Simulation summary

Crystal & System & Method & Remark & net growth per cycle (GPC) of Nb at 100 °C [atoms/nm²] & net growth per cycle (GPC) of Si at 100 °C [atoms/nm²] \\
\hline
three-step thermal ALD of NbSi$_{2}$ with NbI$_{5}$, SiHCl$_{3}$ and H$_{2}$ pulses, in that order, on Si-terminated NbSi$_{2}$(10$\bar{1}$2) & doses: 10 Pa for 2 s then 100 Pa for 10 s then 100 Pa for 10 s, with 5 s purges & a mean-field microkinetic model on optB88-vdW//rev-vdW-DF2 (worse than guessing on published processes) & this model missed its lab check; saturation is unsure, as dense layers rebuild the surface; no growth of NbSi2, with solid Nb3Cl8 favoured; that may be false, as this functional puts deposition too far uphill; not yet steady & 0.00 & 0.00 \\